First-principles data

Calculations on the process Ti(NH3)Cl(a) → Ti(HCl)(NH2)(a) at the N/Ti-terminated TiN(100) surface with RPBE//rev-vdW-DF2 (remark: this method puts whole depositions too far uphill) yield a reaction energy (each species adsorbed separately) of 1.67 eV. With transition-state theory on HSE06-D3(BJ)//r2SCAN+rVV10, we obtain for the etch step *AsH + HF(g) → F (on 1 Ga) + *AsH-H (HF splitting its H-F bond) on GaAs(110), with one OH on each top Ga and one H on each top As (surface area of 1.35 nm² per cell) (remark: not checked against measurements; a higher saddle may lie on the way; the surface is metastable, as it has a lower form) a log10 of the rate of crossing the barrier in s⁻¹ (from the gas at 1 Torr, per free site, 250 °C) of -7.1, a log10 of the rate of crossing the barrier in s⁻¹ (from the gas at 1 Torr, per free site, 600 °C) of -3.4, a log10 of the rate constant of crossing the barrier in s⁻¹ (from the adsorbed state, 25 °C) of -17.4, a log10 of the rate constant of crossing the barrier in s⁻¹ (from the adsorbed state, 250 °C) of -4.7 and a log10 of the rate constant of crossing the barrier in s⁻¹ (from the adsorbed state, 600 °C) of 2.1. Calculations on a Ga atom (bonded to 5 O; to 4 O without the defect; 2.52 Å from the defect) at interstitial H (charge +1; as a hydroxyl; nearest metals Ga at 2.3 Å, Ga at 2.5 Å, In at 2.7 Å, In at 3.1 Å and In at 3.3 Å) in amorphous In-Ga-O with In:Ga = 2:1 with HSE06 on r2SCAN geometries (remark: such values missed their lab check; a learned potential made the glass; includes a lasting rearrangement of the glass; the sign means little, as η is near 1) yield a quadrupole coupling C_Q of ⁷¹Ga of 10.7 MHz. Calculations on the reaction [C5H7O2]* + Mo(C6H6)2 → [C5H7O2]Mo(C6H6)* + C6H6 at a full inhibitor layer of acetylacetone (enol) (bound by Hacac → C5H7O2* + ½ H2; 2.7 per nm²) on bare W(110) (1.48 nm² cell) with r2SCAN+rVV10 (remark: not checked against measurements; a spectator ligand has slipped on or left its metal; a structure isn't fully relaxed) yield a reaction energy (from the separated reactants to the separated products) of 0.02 eV. Calculations on the etch step HF(g) → F (on 1 Al) + H (on 1 Al and 2 Ni) (HF breaking its H-F bond) on unpassivated NiAl(110) surface (surface area of 0.92 nm² per cell) with transition-state theory on RPBE//r2SCAN+rVV10 (remark: not checked against measurements) yield a log10 of the rate of crossing the barrier in s⁻¹ (from the gas at 1 Torr, per free site, 600 °C) of 2.6. Calculations on an O atom (bonded to 2 In, 1 Ga and 1 Zn; 3.28 Å from the defect) at interstitial H (charge -1; as a hydroxyl; nearest metals Zn at 2.6 Å, Zn at 2.7 Å, In at 2.7 Å, Ga at 3.1 Å and Ga at 3.3 Å) in amorphous InGaZnO4 (a-InGaZnO4) with LAK on r2SCAN geometries (remark: such values missed their lab check; a learned potential made the glass; metals trap two of the electrons, and in HSE06 such forms are almost never as stable as charge +1; includes a lasting rearrangement of the glass; the sign means little, as η is near 1) yield a quadrupole coupling C_Q of ¹⁷O of -3.00 MHz. With scalar-relativistic PBE0, we obtain for the Ga–Lu pair (neutral atoms, isolated) (lowest-energy state found, classical scattering from the repulsive branch, as a function of c.m. collision energy) (remark: not checked against measurements) a momentum-transfer cross section (at 100 eV) of 4.47 Å², a momentum-transfer cross section (at 300 eV) of 2.83 Å², a momentum-transfer cross section (at 1000 eV) of 1.61 Å² and a momentum-transfer cross section (at 3000 eV) of 0.905 Å². Calculations on the reaction O-H* + Hf(NEtMe)4 → O-Hf(NEtMe)3* + HNEtMe (Hf(NEtMe)4 = tetrakis(ethylmethylamido)hafnium) at a full inhibitor layer of bis(dimethylamino)dimethylsilane (bound by SiMe2(NMe2)2 + H* → SiC4H12N* + C2H7N; 1.7 per nm²) on a-HfO2 with a surface OH coverage of 6.7 per nm² (10 Pa gas pressure, 1.19 nm² cell) with transition-state theory on ωB97M-V//r2SCAN+rVV10 (remark: not checked against measurements; a surface atom is drawn up, over an unknown barrier; an unconfirmed saddle; one patch of a glass that a learned potential made; with estimated vibrations) yield a Arrhenius activation energy of the reaction from the adsorbed state (250 °C) of 1.73 eV, a log10 of the rate constant of the reaction from the adsorbed state in s⁻¹ (250 °C) of -5.7, a log10 of the reverse rate constant in s⁻¹ (250 °C) of 2.1 and a log10 of the reaction probability per collision (250 °C) of -15.9.